Computed values

At the r2SCAN+U level, Ba2FeUO6 in #225 shows a shear modulus G of 73.0 GPa, a modulus of elasticity in tension of 188 GPa, a Poisson's ratio (μ) of 0.29, a D_calc of 7.50 g/cm^3, a B of 146 GPa and an AU of 0.00.

At the r2SCAN level, BaCa2ZnF8 in P-1 shows a nearest-neighbour Zn–F distance of 1.92 Å, a nearest-neighbour Ca–F distance of 2.25 Å and a nearest-neighbour Ba–F distance of 2.55 Å.

At the r2SCAN level, Ca3GaGe3 in #44 shows a ħω_p of 3.14 eV, a Fermi velocity vF (rms) of 5.04 ×10⁵ m/s, a product of resistivity and mean free path of 27.3 ×10⁻¹⁶ Ω m², an ωp,min of 1.79 eV, an ωp,max of 4.21 eV and a figure of merit ρλ along the optimal transport axis of 15.1 ×10⁻¹⁶ Ω m².

At the r2SCAN+rVV10 level, Rb2Y2HfS6 in #12 shows a ΔHf of -2.1 eV atom⁻¹.

At the r2SCAN level, Sc3FeZn2 in #123 shows a D_calc of 4.97 g/cm^3.

According to HSE06, NaTlCa2F8 in #47 has a theoretical smallest valence-to-conduction band separation at the same k-point of 4.31 eV, a theoretical band gap including spin-orbit coupling of 4.33 eV and a theoretical minimum direct band gap with spin-orbit coupling of 4.33 eV.

According to r2SCAN+SOC, BaScS2F in #123 has a magnitude of the valence-band spin splitting of 0.00 meV, a k-linear spin-splitting coefficient of the valence band of 0.00 eV Å, a spin splitting ΔCB of 0.00 meV and a coefficient α of the linear-in-k spin splitting in the conduction band of 0.00 eV Å.

At the r2SCAN+rVV10 level, K2ReI2Cl4 in I4/mmm shows a hole eff. mass (ab plane) of 1.6 m0.